Calculated properties

When an intermetallic NiFe(101) slab [I41/amd] (12.5 Å thick layer) is calculated with r2SCAN, the net magnetization is 1.9 μB/atom.
When the H_i^{0} defect in tantalum molybdenum silicide Ta3MoSi2 [Fmm2] (36-atom supercell, elemental reference states) is calculated with BEEF-vdW (remark: doubtful: it includes the strain energy of another functional's geometry), the energy of formation is 0.1 eV.
When the (10-10) facet of scandium platinum zinc silicide Sc3PtZn3Si2 [P-62m] (22.5 Å thick layer) is calculated with HSE06, the DOS near E_F (about ±0.2 eV) is 0.268 states/eV per atom.
We ran r2SCAN on the barium lanthanum iron oxide Ba2LaFeO6 [Fm-3m] (remark: not the ground state; doubtful) and found that its m_h* (harmonic average over directions) is 1.757 m0.
When the (110) facet of calcium scandium hafnium nitride CaScHf2N4 [Imma] (4.6 Å thick layer) is calculated with LDA, the DOS near E_F (about ±0.2 eV) is 0.449 states/eV per atom.
We ran SCAN+rVV10 on Ba3Si2GeO9 [R-3m] and found that its formation energy per atom is -2.9 eV/atom.
We ran LDA on the scandium telluride Sc8Te [P-62m] (remark: doubtful: it includes the strain energy of another functional's geometry) and found that its formation energy per atom is -0.3 eV/atom.
When the V_Ta^{0} defect in LaTaN2O [Pbcm] (40-atom supercell) is calculated with PBEsol, the total spin moment m_s of the cell is 5 μB and the largest single-site spin moment (m_max) is 0.666 μB.
When Mn2CoAl [P4mm] is calculated with r2SCAN, the lattice parameter a is 2.951 Å and the lattice constant c is 5.922 Å.
When the Cu_Au defect in calcium palladium gold silicide Ca2Pd3AuSi4 [P-4m2] (1 out of 4) is calculated with WC (remark: doubtful: it includes the strain energy of another functional's geometry), the ΔE_sub is 0.3 eV.
When SrHF [P4/nmm] is calculated with HSE06, the atomic volume is 17 Å³ per atom.
When Ge substituting for Fe in FeCo2Ga [Fm-3m] (1 in 8) is calculated with r2SCAN, the ΔE_sub is 0.8 eV.